Computed values

Within LAK on r2SCAN geometries, an In atom (bonded to 6 O; 3.08 Å from the defect) at interstitial H (charge +1; as a hydroxyl; nearest metals Ga at 2.5 Å, Zn at 2.5 Å, Zn at 2.5 Å, Zn at 2.6 Å and Ga at 3.0 Å) in amorphous form of InGaZnO₄ (remark: such values missed their lab check, which had only other elements; a learned potential made the glass) is found to have a ¹¹⁵In C_Q of -182 MHz.